Relaxed structures from a DFT study of these cases:
- Ru in place of one Si atom in the top plane of the Si/Ti-terminated TiSi(210) surface; axes b < c < a
- Ru in place of one Si atom 0.7 Å below the Si/Ti-terminated TiSi(210) surface; axes b < c < a
- Ru in place of one Si atom 3.4 Å below the Si/Ti-terminated TiSi(210) surface; axes b < c < a
- Ru in place of one Si atom 5.0 Å below the Si/Ti-terminated TiSi(210) surface; axes b < c < a

They can include metastable forms, forms that only their symmetry keeps from distorting, and reference structures, such as a clean host or a free molecule. Many lattices were held, and may come from another functional. Learned potentials proposed many of the starting structures, and made any amorphous part.

A slab (1 Ru, 39 Si and 40 Ti atoms), relaxed in rev-vdW-DF2 with the first 24 atoms held:
80
Lattice="10.9641 0 0 -4.5495 8.8918 0 0 0 24" pbc="T T F"
Si 2.249 3.132 5.5
Si 7.063 4.437 5.5
Si -0.026 7.578 5.5
Si 4.788 8.883 5.5
Ti 0.701 1.08 5.642
Ti 4.493 4.382 5.642
Ti -1.574 5.526 5.642
Ti 2.218 8.828 5.642
Ti 3.853 1.25 6.136
Ti 8.75 2.393 6.136
Ti 1.578 5.696 6.136
Ti 6.475 6.839 6.136
Si 6.18 2.338 6.278
Si 0.03 3.644 6.278
Si 3.905 6.785 6.278
Si -2.245 8.089 6.278
Si -0.157 1.901 7.926
Si 4.657 3.206 7.926
Si -2.432 6.347 7.926
Si 2.382 7.652 7.926
Ti 2.087 3.151 8.068
Ti 6.984 4.295 8.068
Ti -0.188 7.597 8.068
Ti 4.709 8.741 8.068
Ti 1.441 0.029 8.572
Ti 6.35 1.152 8.58
Ti -0.833 4.476 8.573
Ti 4.075 5.596 8.574
Si 3.768 1.112 8.69
Si 8.591 2.406 8.699
Si 1.496 5.558 8.697
Si 6.316 6.852 8.698
Si 8.405 0.681 10.368
Si 2.266 1.973 10.365
Si 6.136 5.123 10.366
Si -0.006 6.421 10.368
Ti -0.312 1.918 10.495
Ti 4.585 3.064 10.492
Ti -2.585 6.365 10.491
Ti 2.314 7.517 10.495
Ti 7.748 3.241 10.975
Ti 1.687 4.383 10.973
Ti 5.469 7.688 10.973
Ti -0.589 8.832 10.957
Si -0.883 4.322 11.138
Si 3.924 5.637 11.144
Si -3.165 8.765 11.134
Si 6.193 1.199 11.168
Si -0.131 0.768 12.759
Si 3.764 3.867 12.761
Si -2.404 5.221 12.756
Si 1.482 8.325 12.773
Ti 8.244 0.724 12.956
Ti 2.207 1.81 12.953
Ti 5.97 5.172 12.966
Ti -0.07 6.252 12.951
Ti -0.727 3.152 13.437
Ti 3.067 6.433 13.438
Ti -3.02 7.597 13.432
Si 7.643 3.17 13.53
Si 1.549 4.338 13.541
Si 5.353 7.605 13.542
Si -0.743 8.762 13.5
Ti 5.338 1.984 13.563
Ti -0.184 0.636 15.265
Ti 3.631 3.93 15.262
Ti -2.454 5.105 15.266
Ti 1.301 8.466 15.289
Si 6.199 3.972 15.403
Si -0.945 7.184 15.43
Si 3.917 8.38 15.432
Si 1.33 2.728 15.46
Ti 3.135 0.905 15.657
Ti 7.813 1.925 15.672
Ti 0.684 5.269 15.685
Ti 5.612 6.384 15.701
Si -0.93 3.175 16.103
Si 2.978 6.294 16.118
Si -3.168 7.657 16.102
Ru 5.288 1.807 16.251

A slab (1 Ru, 39 Si and 40 Ti atoms), relaxed in rev-vdW-DF2 with the first 24 atoms held:
80
Lattice="10.9641 0 0 -4.5495 8.8918 0 0 0 24" pbc="T T F"
Si 2.249 3.132 5.5
Si 7.063 4.437 5.5
Si -0.026 7.578 5.5
Si 4.788 8.883 5.5
Ti 0.701 1.08 5.642
Ti 4.493 4.382 5.642
Ti -1.574 5.526 5.642
Ti 2.218 8.828 5.642
Ti 3.853 1.25 6.136
Ti 8.75 2.393 6.136
Ti 1.578 5.696 6.136
Ti 6.475 6.839 6.136
Si 6.18 2.338 6.278
Si 0.03 3.644 6.278
Si 3.905 6.785 6.278
Si -2.245 8.089 6.278
Si -0.157 1.901 7.926
Si 4.657 3.206 7.926
Si -2.432 6.347 7.926
Si 2.382 7.652 7.926
Ti 2.087 3.151 8.068
Ti 6.984 4.295 8.068
Ti -0.188 7.597 8.068
Ti 4.709 8.741 8.068
Ti 1.445 0.029 8.58
Ti 6.352 1.151 8.57
Ti -0.833 4.474 8.575
Ti 4.074 5.598 8.573
Si 3.771 1.113 8.696
Si 8.591 2.408 8.7
Si 1.496 5.556 8.697
Si 6.318 6.855 8.7
Si 8.414 0.679 10.369
Si 2.265 1.975 10.369
Si 6.135 5.125 10.365
Si -0.008 6.426 10.361
Ti -0.312 1.925 10.497
Ti 4.585 3.07 10.493
Ti -2.584 6.37 10.495
Ti 2.316 7.512 10.487
Ti 7.75 3.249 10.978
Ti 1.681 4.382 10.979
Ti 5.476 7.684 10.981
Ti -0.587 8.833 10.974
Si 6.201 1.202 11.137
Si -0.883 4.329 11.145
Si 3.922 5.639 11.139
Si -3.158 8.769 11.148
Si -0.144 0.766 12.763
Si 3.733 3.886 12.755
Si -2.417 5.213 12.765
Si 1.493 8.343 12.754
Ti 8.245 0.724 12.964
Ti 2.18 1.823 12.969
Ti 5.957 5.167 12.956
Ti -0.074 6.284 12.953
Ti 5.335 2.018 13.425
Ti -0.74 3.149 13.43
Ti 3.07 6.445 13.431
Ti -3.033 7.611 13.447
Si 7.637 3.153 13.546
Si -0.73 8.794 13.526
Si 1.527 4.365 13.572
Si 5.355 7.604 13.555
Ti -0.183 0.64 15.284
Ti 3.627 3.918 15.266
Ti -2.472 5.153 15.3
Ti 1.295 8.326 15.285
Si 6.204 3.923 15.435
Ru -0.921 7.174 15.405
Si 3.915 8.36 15.435
Si 1.331 2.734 15.456
Ti 2.923 0.756 15.693
Ti 7.886 1.908 15.691
Ti 0.602 5.357 15.7
Ti 5.585 6.351 15.702
Si 5.241 1.843 16.093
Si -0.921 3.188 16.107
Si 2.982 6.277 16.103
Si -3.225 7.608 16.173

A slab (1 Ru, 39 Si and 40 Ti atoms), relaxed in rev-vdW-DF2 with the first 24 atoms held:
80
Lattice="10.9641 0 0 -4.5495 8.8918 0 0 0 24" pbc="T T F"
Si 2.249 3.132 5.5
Si 7.063 4.437 5.5
Si -0.026 7.578 5.5
Si 4.788 8.883 5.5
Ti 0.701 1.08 5.642
Ti 4.493 4.382 5.642
Ti -1.574 5.526 5.642
Ti 2.218 8.828 5.642
Ti 3.853 1.25 6.136
Ti 8.75 2.393 6.136
Ti 1.578 5.696 6.136
Ti 6.475 6.839 6.136
Si 6.18 2.338 6.278
Si 0.03 3.644 6.278
Si 3.905 6.785 6.278
Si -2.245 8.089 6.278
Si -0.157 1.901 7.926
Si 4.657 3.206 7.926
Si -2.432 6.347 7.926
Si 2.382 7.652 7.926
Ti 2.087 3.151 8.068
Ti 6.984 4.295 8.068
Ti -0.188 7.597 8.068
Ti 4.709 8.741 8.068
Ti 1.435 0.027 8.573
Ti 6.346 1.147 8.575
Ti -0.826 4.482 8.574
Ti 4.077 5.593 8.577
Si 3.766 1.113 8.696
Si 8.588 2.406 8.69
Si 1.501 5.557 8.693
Si 6.313 6.845 8.71
Si 8.405 0.672 10.368
Si 2.256 1.982 10.366
Si 6.17 5.126 10.419
Si 0.013 6.427 10.364
Ti -0.321 1.928 10.495
Ti 4.586 3.069 10.495
Ti -2.54 6.385 10.461
Ti 2.32 7.507 10.491
Ti 7.751 3.196 10.971
Ti 1.671 4.389 10.971
Ti 5.458 7.682 10.978
Ti -0.596 8.837 10.975
Si 6.183 1.187 11.148
Si -3.175 8.778 11.137
Si -0.905 4.338 11.159
Si 3.925 5.631 11.151
Si -0.172 0.758 12.747
Ru -2.54 5.268 12.739
Si 3.707 3.86 12.759
Si 1.454 8.317 12.761
Ti 8.225 0.704 12.963
Ti 2.16 1.812 12.962
Ti 5.9 5.131 13.036
Ti -0.134 6.246 12.962
Ti -0.759 3.131 13.448
Ti -3.027 7.589 13.434
Ti 5.317 1.993 13.464
Si 7.606 3.127 13.549
Si 1.513 4.342 13.546
Ti 3.035 6.443 13.454
Si -0.746 8.794 13.55
Si 5.332 7.597 13.562
Ti -2.475 5.079 15.197
Ti -0.221 0.641 15.266
Ti 3.593 3.918 15.277
Ti 1.318 8.365 15.279
Si 1.311 2.722 15.453
Si 6.171 3.902 15.487
Si -0.961 7.189 15.47
Si 3.899 8.363 15.455
Ti 2.937 0.824 15.706
Ti 7.87 1.902 15.699
Ti 0.671 5.27 15.707
Ti 5.571 6.351 15.723
Si 5.228 1.83 16.135
Si -0.924 3.185 16.117
Si 2.959 6.281 16.131
Si -3.217 7.635 16.115

A slab (1 Ru, 39 Si and 40 Ti atoms), relaxed in rev-vdW-DF2 with the first 24 atoms held:
80
Lattice="10.9641 0 0 -4.5495 8.8918 0 0 0 24" pbc="T T F"
Si 2.249 3.132 5.5
Si 7.063 4.437 5.5
Si -0.026 7.578 5.5
Si 4.788 8.883 5.5
Ti 0.701 1.08 5.642
Ti 4.493 4.382 5.642
Ti -1.574 5.526 5.642
Ti 2.218 8.828 5.642
Ti 3.853 1.25 6.136
Ti 8.75 2.393 6.136
Ti 1.578 5.696 6.136
Ti 6.475 6.839 6.136
Si 6.18 2.338 6.278
Si 0.03 3.644 6.278
Si 3.905 6.785 6.278
Si -2.245 8.089 6.278
Si -0.157 1.901 7.926
Si 4.657 3.206 7.926
Si -2.432 6.347 7.926
Si 2.382 7.652 7.926
Ti 2.087 3.151 8.068
Ti 6.984 4.295 8.068
Ti -0.188 7.597 8.068
Ti 4.709 8.741 8.068
Ti 1.451 0.035 8.578
Ti 6.345 1.155 8.581
Ti -0.835 4.473 8.575
Ti 4.063 5.602 8.644
Si 3.773 1.116 8.704
Si 8.588 2.411 8.698
Si 1.489 5.554 8.701
Si 6.33 6.845 8.662
Si 8.392 0.686 10.364
Si 2.262 1.985 10.383
Si 6.128 5.129 10.373
Si -0.022 6.412 10.376
Ti -0.315 1.913 10.498
Ti 4.571 3.092 10.519
Ti -2.583 6.363 10.491
Ti 2.336 7.47 10.514
Ti 5.535 7.725 10.876
Ti 7.737 3.227 10.98
Ti 1.724 4.417 11.001
Ti -0.599 8.832 10.98
Si -3.139 8.77 11.148
Si 6.183 1.193 11.163
Si -0.886 4.307 11.152
Ru 3.99 5.808 11.334
Si -0.173 0.709 12.757
Si 3.711 3.861 12.795
Si -2.432 5.178 12.762
Si 1.435 8.308 12.772
Ti 8.21 0.678 12.961
Ti 2.159 1.783 12.981
Ti 5.963 5.079 13.008
Ti -0.113 6.225 12.981
Ti -3.061 7.563 13.444
Ti 5.304 1.965 13.462
Ti -0.774 3.093 13.453
Si 5.269 7.507 13.46
Si 7.609 3.107 13.554
Si 1.479 4.27 13.581
Ti 2.939 6.358 13.556
Si -0.772 8.754 13.554
Ti -0.241 0.584 15.266
Ti 3.557 3.869 15.327
Ti -2.514 5.041 15.278
Ti 1.289 8.322 15.294
Si 3.882 8.306 15.428
Si 1.271 2.676 15.477
Si 6.16 3.871 15.49
Si -0.998 7.134 15.458
Ti 2.916 0.786 15.702
Ti 7.846 1.855 15.696
Ti 0.642 5.234 15.717
Ti 5.569 6.319 15.664
Si 5.217 1.786 16.133
Si -0.971 3.14 16.123
Si -3.243 7.59 16.105
Si 2.938 6.242 16.197
